Simulation summary

We ran RPBE on Nb2AsP (space group Imm2, No. 44) (under biaxial strain of +2% in the (001) plane) and found that its strain energy per atom is 12.92 meV/atom and its avg. in-plane stress (+ = tension) is 5.923 GPa.